First-principles data

We ran PW91 on a Ga(Al) center (site 2 of 2) in NbNiAl2 (#119) (1 out of 18) (remark: doubtful: it includes the strain energy of another functional's geometry) and found that its substitution energy E_sub is 0.18 eV.

We ran r²SCAN on Hf substituting for Ti (site 3 of 3) in VTi3Si4 (Pmmm) (1 in 12) (remark: doubtful: it includes the strain energy of another functional's geometry) and found that its substitution energy E_sub is 0.41 eV.

We ran MACE-MPA-0 (machine-learned potential) on a Co(Cu) center in NaCuSe (#129) (1 out of 8) and found that its substitution energy E_sub is 1.00 eV.

When a Hg(Al) center in ordered In0.5Al0.5P0.5As0.5 (#25) (1 out of 8) is calculated with GGA-PBEsol (remark: doubtful), the substitution energy E_sub is 1.83 eV.

When an I(Se) center (next to 3 Mo) in TaMoSe4 (#187) (1 out of 16) is calculated with PBE+D3(BJ), the substitution energy E_sub is 0.68 eV.

When a Sn(Ga) center in Zr3Nb2Ga3 (#193) (1 out of 12) is calculated with MACE-MPA-0 (machine-learned potential), the substitution energy E_sub is 0.25 eV.

We ran r²SCAN on a Cl(S) center (site 1 of 3) in ordered Cd0.8Zn0.2S0.6Se0.4 (#8) (1 out of 9) and found that its substitution energy E_sub is 0.79 eV.

We ran WC on a P(N) center (next to 6 Mo) in ordered W0.25Mo0.75N (#164) (1 out of 16) (remark: doubtful: it includes the strain energy of another functional's geometry) and found that its substitution energy E_sub is 2.32 eV.

We ran rev-vdW-DF2 on a Cr(W) center in NbWSe2Te2 (#187) (1 out of 4) and found that its substitution energy E_sub is 0.05 eV.

We ran GGA-PBEsol on a Tl(Cd) center in ordered Mg0.5Cd0.5SnO3 (#146) (1 out of 4) and found that its substitution energy E_sub is 1.70 eV.

We ran SCAN on Mg substituting for Al in wurtzite AlN (P63mc) (1 in 18) (remark: doubtful: it includes the strain energy of another functional's geometry) and found that its substitution energy E_sub is 3.64 eV.

When Sb substituting for Ta in TaVS4 (P-6m2) (1 in 4) is calculated with PBE+D3(BJ), the substitution energy E_sub is 4.68 eV.

When a Cl(Se) center (site 1 of 4) in BiSbSe2Te (#8) (1 out of 12) is calculated with r²SCAN (remark: doubtful: it includes the strain energy of another functional's geometry), the substitution energy E_sub is -0.11 eV.

We ran GGA-PBEsol on Pb substituting for As in Au3AsS3 (R3c) (1 in 4) and found that its substitution energy E_sub is -0.09 eV.

When a Si(Tl) center in Li4La2TlIn (#166) (1 out of 4) is calculated with MACE-MPA-0 (machine-learned potential), the substitution energy E_sub is 0.11 eV.

When a Bi(Ge) center (site 3 of 4) in ordered Sn0.125Si0.375Ge0.5 (#156) (1 out of 16) is calculated with GGA-PBEsol, the substitution energy E_sub is 1.18 eV.